Calculated properties

compound & space group & case & theory & remark & isotropic component of the aluminum-27 hyperfine interaction [MHz] & axial hyperfine coupling constant b of ²⁷Al with A∥ = a + 2b [MHz] \\
\hline
α-Al2O3 & R-3c & interstitial Cu, charge +2, spin 1/2, about Ci symmetry, nucleus: Al with 6 O at 1.82 to 2.08 Å, 2.84 Å from the atom with the most spin, mean of 2 alike & PBEsol on HSE06 geometries & the isotropic part lacks core polarization & -2.42 & 0.59 \\
AlN (aluminum nitride) & - & N-on-Al antisite (N$_{Al}$), charge -3, spin 1/2, about C1 symmetry, nucleus: Al with 4 N at 1.81 to 1.90 Å, 2.89 Å from the atom with the most spin & r2SCAN on HSE06 geometries & the isotropic part lacks core polarization & -19.2 & 1.14 \\